DFT results

Calculations on an O atom (bonded to 2 In and 1 Ga; 3.24 Å from the defect) at an O vacancy (charge 0; the missing O was bonded to 2 In and 1 Zn; nearest metals In at 2.1 Å, In at 2.2 Å, Zn at 2.5 Å, Zn at 2.8 Å and Zn at 3.6 Å) in a-InGaZnO4 (low density, 4.75 g/cc) with LAK on r2SCAN geometries (remark: such values missed their lab check; a learned potential made the glass) yield a ¹⁷O quadrupolar coupling constant C_Q of 5.57 MHz.